| crystal | system | theory | remark | result |
|---|---|---|---|---|
| a free-standing (112) film of 8 cation layers cut from tetragonal (P42/nmc) HfO2 | indexed on a 3.6 × 3.6 × 5.2 Å cell, with 2 H2O taken up on each face per 36 Å² cell | r²SCAN+rVV10 | not checked against measurements; it may have no barrier to the lower form; only metastable | ⟨M–O⟩ bond length of 3-coordinated surface O atoms 2.12 Å; average q_Bader of surface O bound to 3 cations -1.31 e; mean metal–ligand bond length of surface OH species attached to 1 metal centre 2.04 Å; mean net Bader charge of OH attached to 1 cation at the surface -0.68 e; mean metal–ligand bond length of surface OH species attached to 2 metal centres 2.29 Å; average Bader charge of surface OH bonded to 2 cations -0.73 e |
| AlN in the flat-layer P6_3/mmc-type hexagonal structure (planarity imposed), 4.17% of cation sites occupied by Gd | zero stress, one Al₄₆Gd₂N₄₈ special quasirandom structure (SQS) | HSE06 on r²SCAN+rVV10 geometries | not checked against measurements; 4f levels left out | ΔEv relative to wurtzite (anion alignment) 1.17 eV; conduction-band offset relative to the wurtzite phase, aligned at the anions 0.24 eV |
| gaseous Rh(CO) | name: carbonylrhodium | binary-encounter-Bethe (BEB) theory on Hartree-Fock orbitals with an ωB97M-V threshold | not checked against measurements; Hartree-Fock's electronic state may differ from DFT's | ⟨σ_ion v⟩ for Maxwellian electrons at kT_e = 2 eV 4.3e-16 m³/s; ⟨σ_ion v⟩ for Maxwellian electrons at kT_e = 3 eV 2.7e-15 m³/s; ⟨σ_ion v⟩ for Maxwellian electrons at kT_e = 5 eV 1.4e-14 m³/s; ⟨σ_ion v⟩ for Maxwellian electrons at kT_e = 10 eV 6.4e-14 m³/s |
| an isolated pair of neutral V and La atoms | lowest electronic state found | scalar-relativistic r²SCAN | - | gap from the lowest to the next electron configuration found with the atoms 1.8 Å apart 0.35 eV; gap from the lowest to the next electron configuration found with the atoms 2 Å apart 0.14 eV; gap from the lowest to the next electron configuration found with the atoms 2.2 Å apart 0.03 eV |